First-principles data

gaseous Nb(OH)3, name: trihydroxoniobium by B2GP-PLYP-D3(BJ)//ωB97X-D3(BJ) (remark: not checked against measurements; a ground state's spin is unsure; spin-contaminated) => adiabatic EA 0.25 eV
gaseous CH3S(O)CH2 by ωB97M-V//ωB97X-D3(BJ) (remark: not checked against measurements) => adiabatic EA 1.65 eV
gaseous Ta(NtBu)(NEt2)3, name: (tert-butylimido)tris(diethylamido)tantalum (TBTDET) by PBE0-D3(BJ)//ωB97X-D3(BJ) (remark: not checked against measurements; the ion is at best metastable) => adiabatic EA -0.39 eV, vertical detachment energy of the anion 0.64 eV
gaseous MoCp2(NH2)2, name: diamidobis(cyclopentadienyl)molybdenum by PBE0-D3(BJ)//ωB97X-D3(BJ) (remark: not checked against measurements; a ground state's spin is unsure) => adiabatic EA 0.40 eV, vertical detachment energy of the anion 1.04 eV